CdNi2O3 (space group P-3m1), start: r²SCAN by spin-polarised G₀W₀@r2SCAN => lowest empty d level relative to the conduction band minimum (G0W0 on top of r²SCAN) 1.33 eV
ScVCl2F4 (space group P1) by r2SCAN+U (remark: the magnetic order is undecided) => highest magnetic moment on any atom 1.53 μ_B, μ_0M 0.18 T, energy of the lowest non-ferromagnetic order relative to the ferromagnetic state 0.0 meV per magnetic atom
KTaO3 (space group R-3) by DFT (r2SCAN) => theoretical density 5.85 g/cm3, energy above the convex hull of competing phases 49 meV/atom, cohesion energy 6.34 eV per atom [observed: KTaO3 (cubic, Pm-3m): density = 7.015 g/cm³ (single crystal)]
BaCaMg4Sb4 (space group P-3m1) by hybrid DFT (HSE06) => calculated band gap 1.32 eV
CsKZnTe2 (space group I4mm) by DFT (r2SCAN) => formation energy per atom -0.92 eV per atom
Hf9Nb3Re2 (space group P6_3/mmc) by DFT (r2SCAN) => formation energy per atom -0.09 eV per atom
AlSCl (space group Pca2_1) by DD-RSH-CAM => calculated band gap 7.08 eV
Rb2HfOF4 (space group C2/m) by r2SCAN+rVV10 => theoretical density 5.32 g/cm3, energy above the convex hull of competing phases -26 meV/atom, cohesion energy 5.43 eV per atom
NaSbTe2 (space group R-3m) by DFT (r2SCAN) => mean atomic volume 31.7 Å³/atom
Rb5AuBi2 (space group P6_3/mmc) by r2SCAN+rVV10 => formation energy per atom -0.48 eV per atom
ScNb2B4 (space group Immm) by DFT (r2SCAN) => modulus of elasticity in shear 215 GPa, Young modulus 498 GPa
Ba(OH)2·H2O (space group Cm) by r2SCAN+rVV10 => energy above the convex hull of competing phases 30 meV/atom
Mg2NiCu3 (space group R-3m) by DFT (r2SCAN) => theoretical density 6.02 g/cm3, energy above the convex hull of competing phases -2 meV/atom, cohesion energy 3.43 eV per atom, Fermi-level density of states 0.33 per eV per atom
Mn6Pt9Ga4 (space group P4/mmm) by DFT (r2SCAN) => energy above the convex hull of competing phases 45 meV/atom, Fermi-level density of states 0.23 per eV per atom
CuBr (space group P6_3/mmc) by DFT (r2SCAN) => formation energy per atom -0.29 eV per atom [observed: CuBr (sphalerite, F-43m): formation enthalpy = -104.6 kJ/mol]
Cr2TiO5 (space group C2/c) by DFT (r2SCAN) => theoretical density 4.76 g/cm3, energy above the convex hull of competing phases 53 meV/atom, cohesion energy 5.95 eV per atom